First-principles data

- gas-phase dissociation SbH2(OSiMe3)⁺ (in loosely held pieces) → SbH2 + OSiMe3⁺ (rearranged): ωB97M-V//ωB97X-D3(BJ) (remark: not checked against measurements) dissociation energy (T = 0 K) 1.03 eV